First-principles data

*(CH3)2NNH2 → *CH3N(CH2)NH2 + *H on CH2CHCH2*-precovered Mo(110), 2.7 CH2CHCH2* nm⁻², 1.12 nm² of surface per periodic cell
functional: harmonic transition-state theory on rev-vdW-DF2
remark: this method missed its lab check on clean surfaces' barriers; any barrier to entering the layer is left out; may be too fast, as any rise to the separated fragments isn't counted
log10 of the probability of reaction per impinging gas molecule at 300 °C, provided the layer does not block it: -0.2

the reactant complex of the gas-phase abstraction Cu(P(CH3)3)Cp + H → Cu(P(CH2)(CH3)2)Cp + H2, doublet
functional: PW6B95-D3(BJ)//ωB97X-D3(BJ)
remark: not checked against measurements
enthalpy relative to the separated reactants at 298 K: -94.8 kJ/mol

the reaction MoI3* → MoI2* + I* on Si-terminated Mo5Si3(110)
functional: harmonic transition-state theory on optB88-vdW//rev-vdW-DF2
remark: the same calculation in rev-vdW-DF2 missed its lab check on barriers; close to its periodic image, so may depend on the cell's size; the barrier may be too low, as DFT didn't follow the whole path
decadic logarithm of the forward rate coefficient in s⁻¹ at 200 °C: 8.4
decadic logarithm of the forward rate coefficient in s⁻¹ at 300 °C: 9.1
decadic logarithm of the forward rate coefficient in s⁻¹ at 400 °C: 9.6
log10 of the reverse rate coefficient in s⁻¹ per surface site at 300 °C, for unit coverages of the reacting species: 5.2

a-InGaZnO (In:Ga:Zn = 1:1:4), In atom (bonded to 5 O; 3.29 Å from the defect) at interstitial H (charge -1; as H on metal; nearest metals Zn at 1.7 Å, In at 2.0 Å, Zn at 2.8 Å, In at 3.3 Å and Zn at 3.4 Å)
functional: HSE06 on r2SCAN geometries
remark: such values missed their lab check, which had only other elements; a learned potential made the glass; usually not the lowest form at this charge; the sign means little, as η is near 1
¹¹⁵In quadrupolar coupling constant C_Q: -181 MHz